Calculated properties

formula, space group, case, theory, "near-Fermi-level density of states (DOS, window half-width ≈ 0.2 eV) [states/eV per atom]", mean carrier speed at the Fermi energy [10⁵ m/s]
GeHfCSn, R3m, at 2 GPa, DFT-PBE, 0.391, 7.253